alpha-zinc metaphosphate, n-type conduction by HSE06 + SOC → highest power factor over relaxation time (300 K) 2.8 ×10¹⁰ W/(m K² s), highest power factor over relaxation time (600 K) 7.9 ×10¹⁰ W/(m K² s), highest power factor over relaxation time (900 K) 14 ×10¹⁰ W/(m K² s)
Sr2Zn2O2TeS (space group P3m1), p-type transport by HSE06 + SOC → highest power factor over relaxation time (300 K) 4.5 ×10¹⁰ W/(m K² s), highest power factor over relaxation time (600 K) 7.8 ×10¹⁰ W/(m K² s), highest power factor over relaxation time (900 K) 11 ×10¹⁰ W/(m K² s)
RhSiTe (space group P2_1/c), n-type conduction by HSE06 + SOC → highest power factor over relaxation time (with a coefficient of at least 100 microvolt per K, 300 K) 17 ×10¹⁰ W/(m K² s)
Al2(SO4)(OH)3Cl·6H2O (space group C2/c), n-type conduction by HSE06 + SOC → highest power factor over relaxation time (300 K) 2.9 ×10¹⁰ W/(m K² s), highest power factor over relaxation time (600 K) 8.2 ×10¹⁰ W/(m K² s), highest power factor over relaxation time (900 K) 15 ×10¹⁰ W/(m K² s)
BaLaAgTeS2 (space group Cmcm), holes by HSE06 + SOC → highest power factor over relaxation time (300 K) 8.8 ×10¹⁰ W/(m K² s), highest power factor over relaxation time (600 K) 16 ×10¹⁰ W/(m K² s), highest power factor over relaxation time (900 K) 22 ×10¹⁰ W/(m K² s)
NaSb (space group P2_1/c), n-type conduction by HSE06 + SOC → highest power factor over relaxation time (300 K) 5.2 ×10¹⁰ W/(m K² s), highest power factor over relaxation time (600 K) 17 ×10¹⁰ W/(m K² s), highest power factor over relaxation time (900 K) 30 ×10¹⁰ W/(m K² s)
SnWO4 (space group P21/c), electrons by r²SCAN + SOC → highest power factor over relaxation time (300 K) 7.8 ×10¹⁰ W/(m K² s), highest power factor over relaxation time (600 K) 12 ×10¹⁰ W/(m K² s), highest power factor over relaxation time (900 K) 15 ×10¹⁰ W/(m K² s)
SrLaAuTe2Se (space group Cmcm), p-type transport by HSE06 + SOC → highest power factor over relaxation time (300 K) 4.8 ×10¹⁰ W/(m K² s), highest power factor over relaxation time (600 K) 14 ×10¹⁰ W/(m K² s), highest power factor over relaxation time (900 K) 23 ×10¹⁰ W/(m K² s)
LiBa2GaS4 (space group P2_1/m), p-type transport by r²SCAN + SOC → highest power factor over relaxation time (300 K) 9.2 ×10¹⁰ W/(m K² s), highest power factor over relaxation time (600 K) 20 ×10¹⁰ W/(m K² s), highest power factor over relaxation time (900 K) 28 ×10¹⁰ W/(m K² s)
Ag2CdGeTe4 (space group I-4), p-type transport by r²SCAN + SOC (remark: The undoped crystal's own electrons and holes change the coefficient by 10 μV/K or more up to 10¹⁸ per cm³ at 300 K, up to 10¹⁹ at 600 K and up to 10²⁰ at 900 K, and the second set's often at heavier doping and lower temperature too. Those values, of which some even have their sign reversed, hang on the gap, and on giving electrons and holes the same relaxation time. r2SCAN usually makes a gap too narrow. HSE06 gives these bands a gap of 0.61 eV) → highest power factor over relaxation time (300 K) 5.2 ×10¹⁰ W/(m K² s), highest power factor over relaxation time (600 K) 16 ×10¹⁰ W/(m K² s), highest power factor over relaxation time (900 K) 30 ×10¹⁰ W/(m K² s)
Cu3TaTe3Se (space group R3m), p-type transport by HSE06 + SOC → highest power factor over relaxation time (with a coefficient of at least 100 microvolt per K, 300 K) 2.5 ×10¹⁰ W/(m K² s), highest power factor over relaxation time (with a coefficient of at least 100 microvolt per K, 600 K) 10 ×10¹⁰ W/(m K² s)
half-Heusler YNiBi, n-type conduction by r²SCAN + SOC (remark: The undoped crystal's own electrons and holes change the coefficient by 10 μV/K or more up to 10¹⁸ per cm³ at 300 K, up to 10²⁰ at 600 K and up to 10²⁰ at 900 K, and the second set's often at heavier doping and lower temperature too. Those values, of which some even have their sign reversed, hang on the gap, and on giving electrons and holes the same relaxation time. HSE06 gives these bands a gap of 0.17 eV) → highest power factor over relaxation time (300 K) 23 ×10¹⁰ W/(m K² s), highest power factor over relaxation time (600 K) 56 ×10¹⁰ W/(m K² s), highest power factor over relaxation time (900 K) 94 ×10¹⁰ W/(m K² s)